Calculations on a neutral P vacancy in In3AlN2P2 (space group Amm2) (32-atom cell, from the pure elements) with DFT-LDA (remark: doubtful: it includes the strain energy of another functional's geometry) yield a formation energy of 1.25 eV.
With hybrid DFT (HSE06), we obtain for a neutral Ga vacancy in Ga$_3$Co$_2$Ti$_3$ (space group P31m) (24-atom cell, from the pure elements) (remark: doubtful: it includes the strain energy of another functional's geometry) a formation energy of 2.89 eV.
Calculations on a neutral Si vacancy (next to 1 Ge and 3 Si) in SnGeSi14 (space group I-4m2) (32-atom cell, from the pure elements) with hybrid DFT (HSE06) (remark: doubtful: it includes the strain energy of another functional's geometry) yield a formation energy of 3.96 eV.
With PET-OMat-S (machine-learned potential), we obtain for a neutral Ga vacancy in Ga$_2$Ni$_2$Ca (space group I4/mmm) (25-atom cell, from the pure elements) a formation energy of 1.80 eV.
Calculations on a neutral P-on-Se antisite (site 2 of 2) in Y$_6$GeP$_2$Se$_3$ (space group P$\bar{1}$) (36-atom cell, from the pure elements) with SOGGA (remark: doubtful: it includes the strain energy of another functional's geometry) yield a formation energy of 0.66 eV.
With MS2, we obtain for a neutral Mg-on-In antisite in Mg7In2 (space group P-31m) (27-atom cell, In-rich) (remark: doubtful: it includes the strain energy of another functional's geometry) a formation energy of 0.19 eV.
With DFT (PBEsol), we obtain for a neutral H interstitial in Pt$_9$Ti$_2$Sc (space group P4/mmm) (24-atom cell, from the pure elements) a formation energy of 0.54 eV.
With hybrid DFT (HSE06), we obtain for a neutral Si-on-Pt antisite in GaPt$_4$Si (space group P4/mmm) (24-atom cell, from the pure elements) (remark: doubtful: it includes the strain energy of another functional's geometry) a formation energy of 2.78 eV.
With DFT (PBEsol), we obtain for a neutral As-on-Ga antisite (site 6 of 6) in Ga$_6$InAs$_6$Sb (space group Cm) (42-atom cell, from the pure elements) a formation energy of 1.79 eV.
With DFT (PBEsol), we obtain for a neutral C interstitial in MnAl2 (space group Fddd) (24-atom cell, Al-rich) a formation energy of 0.55 eV.
With PBEsol+D3(BJ), we obtain for a neutral Na-on-In antisite in NaInGe2O6 (space group C2/c) (40-atom cell, from the pure elements) (remark: doubtful: it includes the strain energy of another functional's geometry) a formation energy of 4.42 eV.
With DFT (PBEsol), we obtain for a neutral Zn-on-Mg antisite (site 2 of 2) in ZnCd$_2$Mg$_3$Te$_6$ (space group P$\bar{4}$m2) (48-atom cell, from the pure elements) a formation energy of 0.90 eV.
Calculations on a neutral Zr vacancy (site 2 of 3) in WTa$_2$Zr$_3$C$_6$ (space group P1) (36-atom cell, from the pure elements) with PET-MAD-S 1.6 (machine-learned potential) yield a formation energy of 5.96 eV.
With DFT (r2SCAN), we obtain for a neutral H vacancy (site 2 of 2) in K$_4$H$_3$F (space group I4/mmm) (32-atom cell, from the pure elements) a formation energy of 1.20 eV.
With DFT (PBEsol), we obtain for a neutral Te vacancy in AgLaSrS$_2$Te (space group Cmcm) (36-atom cell, from the pure elements) a formation energy of 2.23 eV.
Calculations on a neutral Al-on-Ti antisite in Al$_7$Ti (space group Fm$\bar{3}$m) (32-atom cell, Al-rich) with DFT-LDA (remark: doubtful: it includes the strain energy of another functional's geometry) yield a formation energy of 0.10 eV.
Calculations on a neutral Ca-on-Al antisite (site 1 of 5) in Al$_7$AgCa$_2$ (space group P4mm) (40-atom cell, from the pure elements) with DFT-LDA (remark: doubtful: it includes the strain energy of another functional's geometry) yield a formation energy of 1.50 eV.
With SevenNet-0 (machine-learned potential), we obtain for a neutral Ba-on-Ca antisite in Ba3CaMg (space group Cmcm) (30-atom cell, from the pure elements) a formation energy of -0.01 eV.
Calculations on a neutral Ni vacancy in SnNiCu$_2$O$_4$ (space group P2/m) (32-atom cell, from the pure elements) with r2SCAN+rVV10 yield a formation energy of 2.67 eV.
Calculations on a neutral O vacancy (3-fold site) in BiFeAl2O6 (space group R3) (40-atom cell, from the pure elements) with DFT (PBEsol) (remark: not the ground state; doubtful: a label or description may not fit the structure that was computed) yield a formation energy of 3.23 eV.
With DFT (PBEsol), we obtain for a neutral Cu-on-Al antisite in AlGaCuHf (space group Pmmm) (32-atom cell, from the pure elements) a formation energy of 0.82 eV.
Calculations on a neutral Fe-on-Rh antisite in RhIrFeV (space group I$\bar{4}$m2) (32-atom cell, from the pure elements) with DFT (PBEsol) (remark: doubtful) yield a formation energy of 0.54 eV.
With DFT (PBEsol), we obtain for a neutral Ge vacancy in Sc$_2$GeSe (space group R$\bar{3}$m) (28-atom cell, from the pure elements) a formation energy of 1.91 eV.
With PET-MAD-S 1.6 (machine-learned potential), we obtain for the neutral Rh self-interstitial in Zn$_2$Rh$_2$Ba (space group I4/mmm) (25-atom cell, from the pure elements) a formation energy of 0.85 eV.
With DFT (PBEsol), we obtain for a neutral Ca vacancy in Al$_3$AuCa$_3$Ge$_2$ (space group P31m) (27-atom cell, from the pure elements) a formation energy of 2.82 eV.
With PBEsol+D3(BJ), we obtain for a neutral Li interstitial in AlIn$_4$As$_5$ (space group Cm) (30-atom cell, from the pure elements) (remark: doubtful: it includes the strain energy of another functional's geometry) a formation energy of -0.26 eV.
With DFT (r2SCAN), we obtain for neutral Mn on the Pt site (4-fold site) in tetragonal Y₂MnPt₃Al₄ (space group P-4m2, #115) (30-atom cell, from the pure elements) a formation energy of 2.43 eV.
With DFT (PBEsol), we obtain for a neutral Ta vacancy (site 3 of 7) in Cr$_3$Ta$_{13}$ (space group Amm2) (32-atom cell, Ta-rich) a formation energy of 3.28 eV.
With DFT (PBEsol), we obtain for a neutral In vacancy in ScCu9In2 (space group C2/m) (36-atom cell, from the pure elements) (remark: doubtful) a formation energy of 1.45 eV.
With r2SCAN+rVV10+SOC, we obtain for a neutral Zn vacancy in Zn$_2$AgLa (space group Fm$\bar{3}$m) (32-atom cell, from the pure elements) (remark: doubtful) a formation energy of 0.60 eV.
Calculations on a neutral Ti-on-Zr antisite in a sheet of TiZr$_2$Te$_6$ (27-atom cell, from the pure elements) with PET-OMat-S (machine-learned potential) yield a formation energy of 0.61 eV.
With DFT (PBEsol), we obtain for a neutral Rh-on-Zn antisite in ZnRh$_5$Sc$_2$B$_2$ (space group P4/mbm) (40-atom cell, from the pure elements) a formation energy of 1.96 eV.